{"formula": "Sn₃GeSi₂", "sg": "#156", "xc": "SevenNet-l3i5 (machine-learned potential)", "formation energy [eV/atom]": 0.12}
{"formula": "α-quartz silica", "measured": "formation enthalpy = -3.1471 eV/atom (alpha, 298 K)", "xc": "r2SCAN", "remark": "doubtful: it includes the strain energy of another functional's geometry", "formation energy [eV/atom]": -3.04}
{"formula": "InSbAl2N4", "sg": "Pm", "xc": "PET-MAD-S 1.6 (machine-learned potential)", "formation energy [eV/atom]": -0.56}
{"formula": "NbV₂TiO₈", "sg": "#35", "xc": "PBEsol", "remark": "doubtful: it includes the strain energy of another functional's geometry", "formation energy [eV/atom]": -2.64}
{"formula": "GaInAsSb", "sg": "#25", "xc": "PBE", "remark": "doubtful: it includes the strain energy of another functional's geometry", "formation energy [eV/atom]": -0.18}
{"formula": "InAuS₃", "sg": "#15", "xc": "PET-MAD-S 1.6 (machine-learned potential)", "formation energy [eV/atom]": -0.35}
{"formula": "Ru₃PtGeSi₃", "sg": "#6", "xc": "LDA", "formation energy [eV/atom]": -0.55}
{"formula": "InScSiGeO₇", "sg": "#5", "case": "C2 order with 0% unlike pairs", "xc": "SevenNet-l3i5 (machine-learned potential)", "formation energy [eV/atom]": -2.39}
{"formula": "Ti₄Zr₃N₇", "sg": "#12", "xc": "PET-OMAD-S (machine-learned potential)", "formation energy [eV/atom]": -1.91}
{"formula": "ZrSiSe", "sg": "P4/nmm", "xc": "PBEsol", "formation energy [eV/atom]": -1.18}
{"formula": "CsKAgSbCl6", "sg": "F-43m", "xc": "r2SCAN", "formation energy [eV/atom]": -1.46}
{"formula": "NbSiCSn", "sg": "#8", "xc": "r2SCAN", "remark": "doubtful: it includes the strain energy of another functional's geometry", "formation energy [eV/atom]": 0.40}
{"formula": "indium monosulfide (InS)", "sg": "#187", "measured": "InS (Pnnm): formation enthalpy = -138.1 kJ/mol (298.15 K)", "xc": "SCAN", "remark": "doubtful: it includes the strain energy of another functional's geometry", "formation energy [eV/atom]": -0.69}
{"formula": "Hf2TaNbN4", "sg": "Pmm2", "xc": "PBEsol", "remark": "doubtful", "formation energy [eV/atom]": -1.57}
{"formula": "TaTiLaO₆", "sg": "#149", "xc": "PBEsol", "remark": "doubtful: it includes the strain energy of another functional's geometry", "formation energy [eV/atom]": -3.25}
{"formula": "Hg3S2Se", "sg": "P3m1", "xc": "BLYP", "remark": "doubtful: it includes the strain energy of another functional's geometry", "formation energy [eV/atom]": -0.37}